crystal	case	method	remark	result
bare (111) face of copper	tetraisopropoxohafnium adsorbed, 1.48 nm² supercell, gas pressure 10 Pa	transition-state theory on rev-vdW-DF2//r²SCAN+rVV10	this method missed its lab check on desorption	log₁₀ of the equilibrium fractional surface coverage of the undissociated molecule at 250 °C, reactions excluded -2.6
H-terminated Si(100)-(2×1), one H per surface dimer atom	H2 adsorbed, 1.18 nm² supercell, gas pressure 10 Pa	transition-state theory on r²SCAN+rVV10	not checked against measurements	log₁₀ of the equilibrium fractional surface coverage of the undissociated molecule at 250 °C, reactions excluded -7.7
bare (0001) face of ruthenium	bis(diethylamino)silane adsorbed on a full inhibitor layer of aniline (bound by aniline → C6H6N* + ½ H2; 1.9 per nm²), 1.57 nm² supercell, gas pressure 10 Pa	transition-state theory on optB88-vdW//r²SCAN+rVV10	not checked against measurements; with estimated vibrations	log₁₀ of the equilibrium fractional surface coverage of the undissociated molecule at 250 °C, reactions excluded 0.0
a-SiO2 with a surface OH coverage of 4.1 per nm²	MoF6 adsorbed on a full inhibitor layer of acetic acid (bound by AcOH + OH* → C2H3O2* + H2O; 3.4 per nm²), less one molecule per cell,, 1.45 nm² supercell, gas pressure 10 Pa	transition-state theory on optB88-vdW//r²SCAN+rVV10	not checked against measurements; one patch of a glass that a learned potential made; the slab has a lower form; with estimated vibrations	log₁₀ of the equilibrium fractional surface coverage of the undissociated molecule at 400 °C, reactions excluded -10.9
amorphous Si3N4 with 4.3 NH2 and 4.3 NH per nm², carrying the product of N-H* + Ru(EtCp)(dmpd) → N-Ru(EtCp)* + Hdmpd	H2 adsorbed, 1.16 nm² supercell, gas pressure 10 Pa	transition-state theory on ωB97M-V//r²SCAN+rVV10	not checked against measurements; includes a rearrangement of the surface; one patch of a glass that a learned potential made; the precursor's own reaction is doubtful; the reference surface relaxed to a lower form; the slab has a lower form	log₁₀ of the equilibrium fractional surface coverage of the undissociated molecule at 250 °C, reactions excluded -8.5
4H-SiC(0001), with one OH on each top Si atom	(dimethylamino)trimethylsilane adsorbed, 0.98 nm² cell, gas at 10 Pa	transition-state theory on optB88-vdW//r²SCAN+rVV10	not checked against measurements; on the hexagonally stacked one of this polytype's two terraces	log₁₀ of the equilibrium fractional surface coverage of the undissociated molecule at 250 °C, reactions excluded -7.1
model native oxide of Cu: Cu2O(100), bridging OH coverage 5.6 per nm²	bis(ethylcyclopentadienyl)ruthenium adsorbed on a full inhibitor layer of (dimethylamino)trimethylsilane (bound by SiMe3(NMe2) + H* → SiC3H9* + C2H7N; 2.8 per nm²), less one molecule per cell,, 1.43 nm² supercell, gas pressure 10 Pa	transition-state theory on HSE06-D3(BJ)//r²SCAN+rVV10	not checked against measurements; with estimated vibrations	log₁₀ of the equilibrium fractional surface coverage of the undissociated molecule at 250 °C, reactions excluded -5.9
a-HfO2 with a surface OH coverage of 6.7 per nm²	pentakis(dimethylamido)tantalum adsorbed, 1.19 nm² supercell, gas pressure 10 Pa	transition-state theory on r²SCAN+rVV10	not checked against measurements; a lower, reacted state exists; one patch of a glass that a learned potential made	log₁₀ of the equilibrium fractional surface coverage of the undissociated molecule at 250 °C, reactions excluded -3.8
native oxide of Co metal (wurtzite CoO(0001) model, 5.7 bridging OH groups per nm²)	tetrakis(dimethylamido)hafnium adsorbed on a full inhibitor layer of butanethiol (bound by BuSH + OH* → C4H9S* + H2O; 5.7 per nm²), 1.40 nm² supercell, gas pressure 10 Pa	transition-state theory on HSE06-D3(BJ)//r²SCAN+rVV10	not checked against measurements; with estimated vibrations	log₁₀ of the equilibrium fractional surface coverage of the undissociated molecule at 250 °C, reactions excluded -11.0
amorphous Al2O3 with 7.2 OH per nm²	MoO2Cl2 adsorbed on a full inhibitor layer of 1,3-diisopropylimidazol-2-ylidene (bound by IiPr → IiPr*; 0.9 per nm²), 1.11 nm² cell, gas at 10 Pa	transition-state theory on rev-vdW-DF2//r²SCAN+rVV10	not checked against measurements; one patch of a glass that a learned potential made; the slab has a lower form; with estimated vibrations	log₁₀ of the equilibrium fractional surface coverage of the undissociated molecule at 400 °C, reactions excluded -1.6
bare (110) face of tungsten	HfCl4 adsorbed on a full inhibitor layer of HCOOH (bound by HCOOH → CHO2* + ½ H2; 7.4 per nm²), 1.48 nm² supercell, gas pressure 10 Pa	transition-state theory on optB88-vdW//r²SCAN+rVV10	not checked against measurements; with estimated vibrations	log₁₀ of the equilibrium fractional surface coverage of the undissociated molecule at 250 °C, reactions excluded -0.1
bare (110) face of molybdenum	tetrakis(dimethylamido)hafnium adsorbed on a full inhibitor layer of pyridine (bound by pyridine → C5H4N* + ½ H2; 4.6 per nm²), 1.54 nm² supercell, gas pressure 10 Pa	transition-state theory on optB88-vdW//r²SCAN+rVV10	not checked against measurements; with estimated vibrations	log₁₀ of the equilibrium fractional surface coverage of the undissociated molecule at 250 °C, reactions excluded -7.6